Ba₃PtS₂ (010) surface (Immm, no. 71), top layer Ba₃PtS₂, then Ba₃PtS₂, from the bulk band edges / r2SCAN+rVV10 / CBM depth below vacuum: 2.13 eV
CaCuF₄ (101) surface (I4/mcm, no. 140), top layer F, then Ca, from the bulk band edges / HSE06 / CBM depth below vacuum: 2.48 eV
tetragonal perovskite TiSnO3 (P4mm), (110) surface, ending in half a plane of O over TiSnO, from the bulk band edges / HSE06 / CBM depth below vacuum: 3.74 eV
Sr₂FeTaO₆ (010) surface (P2₁/c, no. 14), top layer half a layer of O, then half a layer of O and Sr₂FeTaO₂, from the bulk band edges / HSE06 / CBM depth below vacuum: 3.82 eV
dithallium tritelluride (101̄) surface (C2/c, no. 15), top layer Te, then Tl, from the bulk band edges / HSE06 / CBM depth below vacuum: 3.94 eV
hexagonal Y2O2S (P-3m1), (10-10) surface, ending in half a plane of S over YO, from the bulk band edges / HSE06 / CBM depth below vacuum: 2.50 eV
strontium copper tungstate (001) surface (I4/m, no. 87), top layer O, then 2 Sr, from the bulk band edges / HSE06 / CBM depth below vacuum: 1.60 eV
Zn2SeS (P-4m2), (100) surface, ending in ZnS over ZnSe, from the bulk band edges / r2SCAN / CBM depth below vacuum: 3.82 eV
InAsS₃ (103) surface (Pnma, no. 62), top layer S, then As, S, 2 S, InS₂ and As, from the bulk band edges / r2SCAN+rVV10 / CBM depth below vacuum: 4.89 eV
rubidium peroxide (011) surface (Immm, no. 71), top layer Rb, then O, from the bulk band edges / r2SCAN (remark: The ionisation energy lies outside the usual range, so it may be wrong) / CBM depth below vacuum: -0.56 eV
RhAsO₄ (101) surface (I4₁md, no. 109), top layer O, then RhO₂, from the bulk band edges / HSE06 / CBM depth below vacuum: 6.01 eV
ordered Mg₀.₄Cd₀.₆Te₀.₂S₀.₈ (100) surface (I4̄m2, no. 119), top layer Mg₂Cd₃TeS₄, then Mg₂Cd₃TeS₄, from the bulk band edges / r2SCAN+rVV10 / CBM depth below vacuum: 4.14 eV